Simulation summary

## NbMnIn intermetallic (space group P63/mmc, #194)
MACE-MPA-0 (machine-learned potential) results
arithmetic mean of the Voigt and Reuss shear moduli: 36.94 GPa
E_VRH: 100.2 GPa
C11: 156.1 GPa
C12: 104.9 GPa
C13: 70.12 GPa
C33: 256.5 GPa

## PdSnSe4 (space group C2/m), started as P-1
rev-vdW-DF2 results
arithmetic mean of the Voigt and Reuss shear moduli: 19.35 GPa
E_VRH: 50.40 GPa
total-energy difference E − E_C2/m: 0.00 meV/atom
Poisson's ratio ν_H in the Hill approximation: 0.302

## Mg6SnO8 (space group Fm-3m)
GGA-PBEsol results
arithmetic mean of the Voigt and Reuss shear moduli: 94.90 GPa
E_VRH: 230.2 GPa
C11: 229.2 GPa
C12: 85.63 GPa
C44: 114.4 GPa

## Cu3HgZn intermetallic (space group C2/c, #15)
PET-OMat-S (machine-learned potential) results
arithmetic mean of the Voigt and Reuss shear moduli: 16.78 GPa
E_VRH: 47.84 GPa
Poisson's ratio ν_H in the Hill approximation: 0.426
longitudinal wave speed c_L in a polycrystal: 3.499 km s⁻¹
transverse elastic wave velocity in the polycrystal: 1.259 km s⁻¹
Θ_D (elastic): 175.3 K

## HfAuMn intermetallic (space group I4mm, #107)
PET-OMat-S (machine-learned potential) results
remark: not the ground state
arithmetic mean of the Voigt and Reuss shear moduli: 40.04 GPa
E_VRH: 100.9 GPa
highest zone-center phonon frequency of the computed cell: 191.5 1/cm
Poisson's ratio ν_H in the Hill approximation: 0.260

## PdAu4Ag intermetallic (space group F-43m, #216)
EAM (force field) results
arithmetic mean of the Voigt and Reuss shear moduli: 31.94 GPa
E_VRH: 89.01 GPa
C11: 168.8 GPa
C12: 124.3 GPa
C44: 40.66 GPa
Poisson's ratio ν_H in the Hill approximation: 0.393

## strontium gallium germanide (Sr4Ga3Ge) (space group Pmm2, #25)
SevenNet-0 (machine-learned potential) results
arithmetic mean of the Voigt and Reuss shear moduli: 10.71 GPa
E_VRH: 28.51 GPa
Poisson's ratio ν_H in the Hill approximation: 0.331
longitudinal wave speed c_L in a polycrystal: 3.161 km s⁻¹
transverse elastic wave velocity in the polycrystal: 1.588 km s⁻¹
Θ_D (elastic): 168.9 K

## InGa3P3Sb (space group P3m1)
BEEF-vdW results
arithmetic mean of the Voigt and Reuss shear moduli: 34.43 GPa
E_VRH: 86.29 GPa
C11: 105.8 GPa
C12: 40.45 GPa
C13: 25.06 GPa
C33: 131.8 GPa

## W5Ir intermetallic (space group Cmmm, #65)
SevenNet-l3i5 (machine-learned potential) results
arithmetic mean of the Voigt and Reuss shear moduli: 85.29 GPa
E_VRH: 234.5 GPa
Poisson's ratio ν_H in the Hill approximation: 0.375
longitudinal wave speed c_L in a polycrystal: 4.717 km s⁻¹
transverse elastic wave velocity in the polycrystal: 2.110 km s⁻¹
Θ_D (elastic): 280.9 K

## MnFeCo3Ni3 intermetallic (space group C2/m, #12)
r²SCAN results
remark: doubtful
arithmetic mean of the Voigt and Reuss shear moduli: 79.55 GPa
E_VRH: 208.6 GPa
Poisson's ratio ν_H in the Hill approximation: 0.311
longitudinal wave speed c_L in a polycrystal: 5.802 km s⁻¹
transverse elastic wave velocity in the polycrystal: 3.039 km s⁻¹
Θ_D (elastic): 452.7 K

## Ni3Mn3Ga2 (space group Pmmm)
MACE-MPA-0 (machine-learned potential) results
remark: not the ground state; doubtful: it relaxed to a cell whose proportions differ from the given one's by over 8%
arithmetic mean of the Voigt and Reuss shear moduli: 62.99 GPa
E_VRH: 162.4 GPa
Poisson's ratio ν_H in the Hill approximation: 0.289
longitudinal wave speed c_L in a polycrystal: 5.191 km s⁻¹
transverse elastic wave velocity in the polycrystal: 2.827 km s⁻¹
Θ_D (elastic): 402.9 K

## In2B2Al3P7 (space group R3m, #160)
GFN1-xTB (tight binding) results
arithmetic mean of the Voigt and Reuss shear moduli: 30.31 GPa
E_VRH: 81.25 GPa
C11: 116.8 GPa
C12: 68.27 GPa
C13: 56.47 GPa
C33: 172.9 GPa

## ZrIrGa5 intermetallic (space group P4/mmm, #123)
MACE-MPA-0 (machine-learned potential) results
arithmetic mean of the Voigt and Reuss shear moduli: 47.81 GPa
E_VRH: 126.4 GPa
C11: 190.7 GPa
C12: 57.26 GPa
C13: 93.08 GPa
C33: 201.4 GPa

## GeSiC3 (space group Imm2)
PET-OMat-S (machine-learned potential) results
arithmetic mean of the Voigt and Reuss shear moduli: 125.3 GPa
E_VRH: 306.6 GPa
Poisson's ratio ν_H in the Hill approximation: 0.223
longitudinal wave speed c_L in a polycrystal: 8.868 km s⁻¹
transverse elastic wave velocity in the polycrystal: 5.293 km s⁻¹
Θ_D (elastic): 805.4 K

## platinum gold oxide (PtAuO2) (space group P2/m, #10)
SevenNet-0 (machine-learned potential) results
arithmetic mean of the Voigt and Reuss shear moduli: 21.52 GPa
E_VRH: 59.14 GPa
Poisson's ratio ν_H in the Hill approximation: 0.374
longitudinal wave speed c_L in a polycrystal: 2.981 km s⁻¹
transverse elastic wave velocity in the polycrystal: 1.336 km s⁻¹
Θ_D (elastic): 183.6 K

## calcium zinc antimonide (CaZnSb2) (space group I4/mmm, #139)
SG4 results
arithmetic mean of the Voigt and Reuss shear moduli: 27.50 GPa
E_VRH: 68.97 GPa
C11: 102.5 GPa
C12: 46.27 GPa
C13: 26.51 GPa
C33: 51.56 GPa